DFT results

3C-CSi (space group F-43m), titanium in an interstitial position (Ti_i), charge state +4, free-carrier scattering neglected, defect concentration 1 × 10²⁰ cm⁻³, T = 300 K, RTA | HSE06 (partly with r2SCAN force constants) + T-matrix and Boltzmann transport (remark: the same calculation in r2SCAN missed its lab check on dopants that give free carriers; the defect's scattering is probably a little low; may not be converged in the phonon mesh; from a small supercell, whose images affect the defect strongly) | phonon frequency at 50% cumulative lattice thermal conductivity 2.2 THz | MFP below which phonons contribute 50% of the lattice thermal conductivity 2300 nm